formula; case; method; remark; result
a free-standing (001) film of 6 cation layers cut from monoclinic (P21/c) HfO2; with 3 H2O taken up on each face per 26 Å² cell; HSE06 on r²SCAN+rVV10 geometries; "not checked against measurements; some molecules are loosely bound and turn easily; sensitive to the arrangement of H; the k-mesh can miss a band edge"; "two-surface average ionization energy (IE) 7.82 eV; electron affinity averaged over both surfaces 2.03 eV; calculated Eg (counting any surface states) 5.79 eV"
unsupported 8-cation-layer (110) slab cleaved from ferroelectric o-Hf0.5Zr0.5O2 (Pca21); polar c axis, alternating Hf and Zr planes, under +3% biaxial strain, clean surfaces; one-shot HSE06 on r²SCAN+rVV10 orbitals and geometries; "this method missed its lab check; the k-mesh can miss a band edge"; ionization energy from the bulk VBM averaged over both surfaces 6.92 eV
a free-standing (011) film of 8 cation layers cut from polar orthorhombic (Pca21) ZrO2; polar axis c, with 3 × (O added as a peroxide) on each face per 38 Å² cell; r²SCAN+rVV10; "not checked against measurements; the k-mesh can miss a band edge"; "ionization potential E_vac − E_VBM at the positively polarized surface 6.91 eV; ionization energy (IE) at the face with negative polarization charge 7.74 eV; electron affinity χ of the positively poled surface 3.95 eV; electron affinity E_vac − EC on the side with negative bound polarization charge 4.78 eV; calculated Eg (counting any surface states) 2.96 eV"